## monoclinic Fe3Co2Ni7 (001) surface (C2), d_slab = 12.1 Å
DFT-r2SCAN results
WF: 5.09 eV

## tetragonal UCoP2 (100) surface (P4/nmm), d_slab = 5.5 Å
DFT (LDA) results
WF: 3.94 eV

## MgAl2B6 (P6/mmm), (10-10) surface, 18.2 Å film
DFT-HSE06 results
WF: 5.12 eV

## SrY3In2 (Pmc21), (110) surface, 14.0 Å film
BLYP results
WF: 2.42 eV

## orthorhombic SrPd2Al (010) surface (Pmmn), d_slab = 6.9 Å
DFT (LDA) results
WF: 3.50 eV

## tetragonal LaSnO (100) surface (P4/nmm), d_slab = 10.1 Å
DFT-PBEsol results
WF: 2.82 eV

## tetragonal Pd4Ag3Ga (100) surface (I4/mmm), d_slab = 10.4 Å
HSEsol results
WF: 4.74 eV

## orthorhombic GaAl2PAs2 (001) surface (Immm), d_slab = 22.7 Å
DFT-PBEsol results
WF: 4.72 eV

## RuCo2PtAl4, slab cut parallel to the (11-20) plane, approximately 8 Å thick, {110} in cubic notation, with germanium replacing the outermost aluminum
GAM results
WF: 4.59 eV

## tetragonal Ti5CrRh4 (110) surface (P4/mmm), d_slab = 8.4 Å
DFT-PBEsol results
WF: 4.36 eV

## BaGa (I4/mmm), (100) surface, 14.6 Å film
DFT-HSE06 results
WF: 3.09 eV

## trigonal Ti6Bi2N (0001) surface (P-3m1), d_slab = 19.2 Å
DFT-r2SCAN results
WF: 3.95 eV

## hexagonal Ti3Ir2Zn3 (10-10) surface (P-62m), d_slab = 18.1 Å
rev-vdW-DF2 results
WF: 4.36 eV

## cubic TiV2Mo (110) surface (F-43m), d_slab = 6.5 Å
DFT-PBEsol results
WF: 4.77 eV

## orthorhombic Ra2AuO3 (100) surface (Immm), d_slab = 7.7 Å
DFT-PBEsol results
WF: 1.94 eV

## Pd2Ga2Al, slab cut parallel to the (10-10) plane, around 11 Å in thickness, indices relative to the ordered structure's axes, outermost Ga exchanged for Tl
DFT-PBEsol results
WF: 4.11 eV

## hexagonal LaZnSi (11-20) surface (P-6m2), d_slab = 10.4 Å
DFT-HSE06 results
WF: 3.38 eV

## hexagonal LaPdCd (10-10) surface (P-62m), d_slab = 6.6 Å
DFT-PBEsol results
WF: 2.95 eV

## CaAg3Ga3 (P21/m), (010) surface, 6.5 Å film
DFT-HSE06 results
WF: 3.84 eV

## trigonal Mo2Cr (0001) surface (P-3m1), d_slab = 7.9 Å
DFT-r2SCAN results
WF: 3.94 eV

## Sc2Pd2Sn (P4/mbm), (100) surface, 15.0 Å film
r2SCAN+SOC results
WF: 3.45 eV

## tetragonal Zr5AgIn4 (110) surface (P4/mmm), d_slab = 8.8 Å
vdW-DF3-opt1 results
WF: 4.03 eV

## cubic RuPdAs (110) surface (F-43m), d_slab = 8.1 Å
HSEsol+SOC results
WF: 4.83 eV

## tetragonal BaPd2GeAs (100) surface (I4/mmm), d_slab = 8.8 Å
DFT-PBEsol results
WF: 3.71 eV